DFT results

GaAl5Sb3As3 (space group Pm), +1% uniaxial strain along [001]
functional: DFT-PBEsol
strain energy per atom: 0.824 meV per atom
σ (uniaxial, tension positive): 1.042 GPa

CoFeNi5Pt (space group P4/mmm), +2.4% uniaxial deformation along [110], cell otherwise fixed
functional: PET-OMat-S (machine-learned potential)
strain energy per atom: 6.397 meV per atom
σ (uniaxial, tension positive): 7.083 GPa

Bi4BrCl3O4 (space group Amm2), (001) plane strained biaxially by -3%
functional: SevenNet-0+D3(BJ) (machine-learned potential)
strain energy per atom: 14.73 meV per atom
average in-plane stress (tensile positive): -4.254 GPa

ZnPbO2 (space group P4mm), -3% uniaxial strain along [100], other dimensions held
functional: rev-vdW-DF2
strain energy per atom: 5.953 meV per atom
σ (uniaxial, tension positive): -3.575 GPa

AsClMg2 (space group P3m1), (0001) plane strained biaxially by +2.4%
functional: MACE-MPA-0+D3(BJ) (machine-learned potential)
strain energy per atom: 8.145 meV per atom
average in-plane stress (tensile positive): 2.288 GPa

Ba2HfO6Pb (space group P4/mmm), +2.4% [001] uniaxial strain
functional: r2SCAN+SOC
strain energy per atom: 6.045 meV per atom
σ (uniaxial, tension positive): 5.165 GPa

KNbSe2 (space group P63/mmc), (0001) plane strained biaxially by -3%
functional: DFT-PBE
strain energy per atom: 18.64 meV per atom
average in-plane stress (tensile positive): -4.339 GPa

ordered Cd0.5Zn0.5O (space group P3m1), (0001) plane strained biaxially by +0.75%
functional: revPBE
strain energy per atom: 0.781 meV per atom
average in-plane stress (tensile positive): 1.153 GPa

PtNiS2 (space group Pmmm), -3% biaxial strain in the (001) plane
functional: SevenNet-l3i5 (machine-learned potential)
strain energy per atom: 11.84 meV per atom
average in-plane stress (tensile positive): -3.594 GPa

S5Ta3Te, isolated sheet, +4% equibiaxial in-plane strain
functional: DFT-PBE
strain energy per atom: 33.73 meV per atom
mean in-plane 2D stress (positive = tensile): 3.639 N/m

Cs4I3PSn (space group P-6m2), +1.5% uniaxial deformation along [0001], cell otherwise fixed
functional: SevenNet-l3i5+D3(BJ) (machine-learned potential)
strain energy per atom: 1.188 meV per atom
σ (uniaxial, tension positive): 0.453 GPa

ordered Sn0.25Si0.25Ge0.5 (space group P3m1), (0001) plane strained biaxially by -1.5%
functional: PET-OMat-S (machine-learned potential)
strain energy per atom: 4.572 meV per atom
average in-plane stress (tensile positive): -1.932 GPa

Ba2O6TiZr (space group P4/mmm), (110) plane strained biaxially by +1%
functional: DFT-PBE
strain energy per atom: 2.534 meV per atom
average in-plane stress (tensile positive): 3.048 GPa

AsGa4InSb4 (space group R3m), (0001) plane strained biaxially by +2%
functional: PET-OMat-S (machine-learned potential)
strain energy per atom: 6.884 meV per atom
average in-plane stress (tensile positive): 1.757 GPa

AlB3N2P2, isolated sheet, -1.5% equibiaxial in-plane strain
functional: DFT-PBEsol
strain energy per atom: 6.970 meV per atom
mean in-plane 2D stress (positive = tensile): -3.520 N/m

C5GeSi5Sn (space group Cm), sheared by +2.4% between the [100] and [010] axes
functional: PET-MAD-S 1.6 (machine-learned potential)
strain energy per atom: 2.391 meV per atom
shear stress: 2.563 GPa